DFT results

## Si(111) with a full monolayer of H, one bound to each top Si atom, surface Si atom (bonded to H and 3 Si; level with the surface's top heavy atom; one of 9 alike)
HSE06 ΔSCF on r2SCAN+rVV10 geometries results
Si 2p3/2 CEBE (vs. vacuum, calibrated to one measured line): 104.24 eV
Si 2p3/2 binding energy shift relative to the substrate peak: 0.18 eV

## amorphous indium gallium zinc oxide with an atomic ratio of In:Ga:Zn = 3:1:2, Ga atom (bonded to 5 O; to 4 O without the defect; 3.86 Å from the defect) at interstitial H (charge -1; as H on metal; nearest metals Zn at 1.7 Å, Zn at 1.7 Å, In at 3.0 Å, In at 3.2 Å and Ga at 3.3 Å)
HSE06 on r2SCAN geometries results
remark: such values missed their lab check; a learned potential made the glass; the structure isn't a minimum in HSE06; usually not the lowest form at this charge; includes a lasting rearrangement of the glass
⁷¹Ga NMR quadrupolar coupling parameter C_Q: -37.8 MHz

## diffusion of the Si self-interstitial along the (114)[1-10] symmetric tilt grain boundary in C11b MoSi2
RPBE results
remark: not checked against measurements
energy of the defect at the boundary minus that of the same defect in bulk MoSi2: -3.58 eV

## bare W(110), methoxo(methyl)bis(methylcyclopentadienyl)hafnium adsorbed on a full inhibitor layer of pyridine (bound by pyridine → C5H4N* + ½ H2; 4.7 per nm²), less one molecule per cell,, 1.48 nm² cell
r2SCAN+rVV10 results
remark: not checked against measurements; the reference layer relaxed to a lower form
ΔE_ads for the molecularly adsorbed state (negative = stable): -1.02 eV

## single Mo atom on freestanding monolayer h-BN with one N vacancy, where it lands from above, in a periodic sheet of 71 atoms
HSE06+rVV10 on r2SCAN+rVV10 geometries results
E_HOMO − E_vac (atom side): -4.77 eV
ε_LUMO relative to E_vac on the atom's side: -2.49 eV

## gaseous MoCl(OEt)⁻, sextet, anion of: chloro(ethoxo)molybdenum
ωB97X-D3(BJ) results
Hirshfeld charge q(Mo): 0.07 e
Hirshfeld charge q(Cl): -0.53 e
Hirshfeld charge on the ethoxy ligand: -0.54 e
spin population (Hirshfeld) of the molybdenum atom: 4.64
spin population (Hirshfeld) of the chlorine atom: 0.15
Hirshfeld ρ_spin(OEt): 0.21

## clean (-111)-oriented monoclinic HfO2 surface, N atom (in C3H10NSi; bonded to H and Si, and to Hf of the surface) of reacted SiMe3(NHSiMe3) (split into C3H9Si (on O) and C3H10NSi (on Hf)), coverage 0.76 per nm²
HSE06 ΔSCF on r2SCAN+rVV10 geometries results
remark: its lab check passed, but had no case like this; other products may be lower
N 1s core-level binding energy (CLBE, from the surface's pre-adsorption vacuum level, aligned to one measured peak): 401.70 eV

## a-SiO2 with a surface Si-CH3 concentration of 4.1 × 10¹⁴ cm⁻², etch step (*O)2Si(CH3)2 + H2O(g) → (*O)Si(CH3)2(OH) + *OH (H2O breaking the Si-O back bond), at the Si that starts bonded to O at 1.64, O at 1.65, C at 1.84 and C at 1.85 Å, whose 1.64 Å bond breaks, 1.45 nm² cell
r2SCAN+rVV10 results
remark: one patch of a glass that a learned potential made; one site of one small amorphous model
slab valence band maximum (VBM) including surface states, relative to vacuum, before reaction: -7.25 eV
energy of the lowest unoccupied state of the initial slab, referenced to vacuum: -1.11 eV
change in the slab's outward dipole per simulation cell on going from the unreacted surface to the saddle point: 0.05 e Å

## amorphous InGaZnO4 (cooled at 270 K/ps)
G0W0@r2SCAN results
remark: a learned potential made the glass; larger cells give narrower gaps
calculated energy gap including band-tail states: 2.87 eV

## GaSb (No. 216), 90° Shockley partials, Burgers vector 1/6⟨112⟩, line along ⟨110⟩, glide plane (111), core structure: glide set, with the single-period reconstruction, dipole array with cores 21 Å apart
HSE06 on r2SCAN geometries results
remark: the same calculation in r2SCAN missed its lab check; the cell has little or no gap, so it may not be converged; an electronic state is unsure
core energy relative to the lowest-energy core structure in r2SCAN, average of the Ga and Sb cores: 0.043 eV/Å

## amorphous In-Zn-O with In:Zn = 1:1, Zn atom (bonded to 4 O; 2.71 Å from the defect) at an O vacancy holding one H (charge +1; as H on metal; the missing O was bonded to 1 In and 3 Zn; nearest metals Zn at 1.9 Å, Zn at 2.0 Å, Zn at 2.1 Å, Zn at 2.7 Å and In at 3.0 Å)
LAK on r2SCAN geometries results
remark: such values missed their lab check; a learned potential made the glass; includes a lasting rearrangement of the glass; the sign means little, as η is near 1
QCC C_Q for Zn-67: -19.8 MHz

## CH4 adsorbed on the nitrogen-terminated (10-11) face of epsilon-phase TaN
detailed balance with unit sticking on rev-vdW-DF2 results
remark: this method missed its lab check on binding energies
lg(k_des/s⁻¹) at T = 200 °C: 10.2
lg(k_des/s⁻¹) at T = 300 °C: 10.8
lg(k_des/s⁻¹) at T = 400 °C: 11.2

## gaseous HfF2(NMe2)2, name: bis(dimethylamido)difluorohafnium
ωB97M-V//ωB97X-D3(BJ) results
remark: not checked against measurements; the ion is at best metastable; a dipole-bound anion wouldn't show in this basis
electron affinity (adiabatic): -0.18 eV

## adsorbate-free Mo (110) facet, Ru atom (bonded to 7 C, and to Mo of the surface) of intact adsorbed tricarbonyl(1,3-cyclohexadiene)ruthenium, coverage 0.89 per nm²
RPBE ΔSCF on r2SCAN+rVV10 geometries results
remark: its lab check passed, but had no case like this; its calibration, in a metal, may not carry over; less sure for a transition metal in a compound
binding energy of the Ru 3d5/2 photoemission line (zero at the Fermi level, calibrated using one measured line): 280.66 eV

## breaking of the Si-O bond in a cluster model of SiO2, Si(OSiH3)2F-OSiH3, by HF with H3O⁺ participation in the aqueous phase, 3 further explicit waters, etchant at 1 mol/L, its parts already together, associative path
LC-ωPBE-D3(BJ)/SMD//B3LYP-D4 results
remark: this method missed its lab check; the change with temperature is unreliable
log10 of the reaction rate per bond in 1/s from the Eyring equation at 80 °C with the preassociated etchant complex at 1 M: 0.9

## a stack of amorphous HfO2 on monolayer WSe2, interface 1
TASK results
remark: one small model of the interface; the same calculation in HSE06 missed its lab check
valence band offset (VBM of monolayer WSe2 less that of amorphous HfO2): 1.87 eV
conduction band offset (CBM of amorphous HfO2 less that of monolayer WSe2): 1.96 eV